## Ru3GeSi2 (P4/mmm), neutral Ru vacancy (14-fold site), 24-atom cell, from the pure elements
PET-OMAD-S (machine-learned potential) results
defect formation energy: 1.90 eV

## Sc5In3N8 (Cmmm), neutral N vacancy (next to 1 In and 5 Sc), 32-atom cell, from the pure elements
r²SCAN results
defect formation energy: 3.67 eV

## LaAu2Ge2 (I4/mmm), neutral La vacancy, 25-atom cell, from the pure elements
r2SCAN+SOC results
remark: doubtful: it includes the strain energy of another functional's geometry
defect formation energy: 4.39 eV

## ordered W0.5Mo0.5Se2 (R3m, #160), neutral Se antisite on the Mo site (Se(Mo)), 24-atom supercell, referenced to the pure elements
rVV10 results
defect formation energy: 4.81 eV

## HfZrCN (I-4m2, #119), neutral missing Hf atom (v(Hf)) (next to 4 C and 2 N), 32-atom supercell, referenced to the pure elements
GAM results
remark: doubtful: it includes the strain energy of another functional's geometry
defect formation energy: 5.54 eV

## MgInAlO4 (Cm, #8), neutral missing O atom (v(O)) (next to 1 Al, 1 In and 2 Mg), 28-atom supercell, referenced to the pure elements
GGA-PBEsol results
defect formation energy: 4.56 eV

## NpAl3 (Pm-3m, #221), neutral missing Al atom (v(Al)), Al-rich case, periodic cell with 32 atoms
rVV10 results
defect formation energy: 2.32 eV

## TiNi9Sb2 (P4/mmm, #123), neutral missing Ni atom (v(Ni)) (site 4 of 4), 48-atom supercell, referenced to the pure elements
N12 results
remark: doubtful: it includes the strain energy of another functional's geometry
defect formation energy: 1.69 eV

## Ag2In6Sn (Cm), neutral Sn-on-In antisite (site 6 of 6), 27-atom cell, from the pure elements
HSE results
remark: doubtful: it includes the strain energy of another functional's geometry
defect formation energy: 0.19 eV

## Hf2MnPd9 (P4/mmm, #123), neutral missing Pd atom (v(Pd)) (site 3 of 4), 24-atom supercell, referenced to the pure elements
PET-OMat-S (machine-learned potential) results
defect formation energy: 2.10 eV

## CaMg6La (P-6m2, #187), neutral Mg antisite on the La site (Mg(La)), 48-atom supercell, referenced to the pure elements
HSE results
remark: doubtful: it includes the strain energy of another functional's geometry
defect formation energy: 0.67 eV

## MgZnO2 (Cmmm), neutral Zn vacancy (site 2 of 2), 24-atom cell, from the pure elements
PBEsol+D3(BJ) results
defect formation energy: 5.12 eV

## La2Au3ZnGa4 (P-4m2, #115), neutral La antisite on the Ga site (La(Ga)) (site 3 of 3), 30-atom supercell, referenced to the pure elements
HSE results
remark: doubtful: it includes the strain energy of another functional's geometry
defect formation energy: 2.05 eV

## Mg9InSn2 (P4/mmm), neutral In-on-Sn antisite, 24-atom cell, from the pure elements
GGA-PBEsol results
defect formation energy: 0.29 eV

## Ti7CN6 (C2/m, #12), neutral missing N atom (v(N)) (site 2 of 3), 42-atom supercell, referenced to the pure elements
HSE results
remark: doubtful: it includes the strain energy of another functional's geometry
defect formation energy: 2.57 eV

## Cd7HgS7Se (R3m, #160), neutral missing S atom (v(S)) (site 3 of 7), 48-atom supercell, referenced to the pure elements
PET-MAD-S 1.6 (machine-learned potential) results
defect formation energy: 3.02 eV